PET-OMAD-S+D3(BJ) (machine-learned potential) gives a Sb_Hg center in HHgOF (P2₁2₁2₁, orthorhombic) (1 out of 8) a substitutional energy of -1.56 eV.
r2SCAN gives sodium lanthanum chloride (Na₃LaCl₆) (R3̄, rhombohedral) a V/N of 28.3 Å³ per atom.
LDA+SOC gives the (110) surface of NpSe (Fm-3m) (10.1 Å film) a net spin moment of 1.74 Bohr magnetons per atom.
PBEsol predicts that Ta₄TiV₃Fe₄ intermetallic (P2/m, monoclinic) has a compression modulus of 237 GPa.